[DFT (PBEsol)] LiSr2AuO4 in #123: calculated density = 6.734 g/cc, average nearest-neighbor distance = 2.163 Å, cell parameter a = 5.681 Å, c-axis length = 3.386 Å, average of the 4 shortest interatomic distances from the Au site = 2.010 Å
[r2SCAN meta-GGA] potassium uranate in #139: calculated density = 5.078 g/cc, average nearest-neighbor distance = 2.212 Å, cell parameter a = 4.340 Å, c-axis length = 13.20 Å, average of the 9 shortest interatomic distances from the K site = 2.971 Å [experiment: a = 4.332, c = 13.138 Å (K2NiF4 type)]
[DFT (PBEsol)] ordered AuIn0.5Ga0.5SeTe in #5: calculated density = 7.263 g/cc, average nearest-neighbor distance = 2.573 Å, cell parameter a = 8.654 Å, lattice parameter b = 12.06 Å, c-axis length = 6.126 Å, β (conventional cell) = 134.8 °
[r2SCAN+rVV10] Ti2MoS2Se4 in #156: calculated density = 4.931 g/cc, average nearest-neighbor distance = 2.511 Å, cell parameter a = 3.368 Å, c-axis length = 19.60 Å, average of the 6 shortest interatomic distances from the Ti site = 2.539 Å
[r2SCAN meta-GGA] ordered Cd0.5Zn0.25Hg0.25Te in #25: calculated density = 6.202 g/cc, average nearest-neighbor distance = 2.747 Å, cell parameter a = 4.549 Å, lattice parameter b = 9.112 Å, c-axis length = 6.467 Å, average of the 4 shortest interatomic distances from the Zn site = 2.675 Å
[DFT (PBEsol)] SnSi2 in I4/mmm: calculated density = 5.128 g/cc, average nearest-neighbor distance = 2.667 Å, cell parameter a = 3.335 Å, c-axis length = 10.18 Å, smallest separation between any tin atom and another atom = 2.978 Å
[r2SCAN meta-GGA] Pb3Zn3Se5Te in #156: calculated density = 5.997 g/cc, average nearest-neighbor distance = 2.634 Å, cell parameter a = 4.176 Å, c-axis length = 24.57 Å, average of the 4 shortest interatomic distances from the Pb site = 2.986 Å
[r2SCAN meta-GGA] ScHf3C2Te2 in #156: calculated density = 10.11 g/cc, average nearest-neighbor distance = 2.483 Å, cell parameter a = 3.522 Å, c-axis length = 13.15 Å, average of the 6 shortest interatomic distances from the Te site = 2.942 Å
[r2SCAN meta-GGA] CaPbSn2O6 in #25: calculated density = 7.143 g/cc, average nearest-neighbor distance = 2.122 Å, cell parameter a = 4.044 Å, lattice parameter b = 8.112 Å, c-axis length = 4.115 Å, smallest separation between any lead atom and another atom = 2.534 Å
[r2SCAN meta-GGA] KLaRu2O6 in C2/m: calculated density = 4.608 g/cc, average nearest-neighbor distance = 2.019 Å, cell parameter a = 11.93 Å, lattice parameter b = 5.866 Å, c-axis length = 5.320 Å, β (conventional cell) = 112.8 °
[r2SCAN meta-GGA] V4MnMo3 in #123, P4/mmm ordered phase, 50% dissimilar pairs: calculated density = 8.270 g/cc, average nearest-neighbor distance = 2.601 Å
[r2SCAN meta-GGA] Mn5Cr in #65: calculated density = 8.519 g/cc, average nearest-neighbor distance = 2.362 Å, cell parameter a = 3.899 Å, lattice parameter b = 11.83 Å, c-axis length = 2.762 Å, mean radius of the first coordination shell around the manganese site = 2.541 Å
[r2SCAN+D3(BJ)] NbSnS4 in #59: calculated density = 4.363 g/cc, average nearest-neighbor distance = 2.504 Å, cell parameter a = 3.475 Å, lattice parameter b = 12.13 Å, c-axis length = 6.134 Å, average of the 6 shortest interatomic distances from the Nb site = 2.485 Å
[r2SCAN meta-GGA] Hg3Zn4Te7 in R3m, R3m order with 14% unlike pairs: calculated density = 6.617 g/cc, average nearest-neighbor distance = 2.707 Å, cell parameter a = 4.456 Å, c-axis length = 76.90 Å
[r2SCAN meta-GGA] Co3PdGe4 in #12: calculated density = 8.700 g/cc, average nearest-neighbor distance = 2.408 Å, cell parameter a = 11.67 Å, lattice parameter b = 3.804 Å, c-axis length = 5.044 Å, β (conventional cell) = 102.1 °
[DFT (PBEsol)] Nb2MnFeIr2Al2 in #115: calculated density = 10.97 g/cc, average nearest-neighbor distance = 2.622 Å, cell parameter a = 4.281 Å, c-axis length = 6.072 Å, average of the 8 shortest interatomic distances from the Nb site = 2.624 Å